[DFT-r2SCAN] Mo diffusion along the (20-21)[1-210] symmetric tilt grain boundary in hcp Ru (remark: this method missed its lab check): migration barrier of the pair of substitutional Mo and a vacancy on Ru sites (along [1-210]) = 1.32 eV, migration barrier of the pair of substitutional Mo and a vacancy on Ru sites (along [10-1-4]) = 2.59 eV